With ωB97M(2)//PBE0-D3(BJ), we obtain for the gas-phase reaction [VMe4]2 → 2 VMe4 (remark: not checked against measurements; a ground state's spin is unsure; the dimer is a loose pair) a Δ_dissH(298 K) of 6.8 kJ/mol.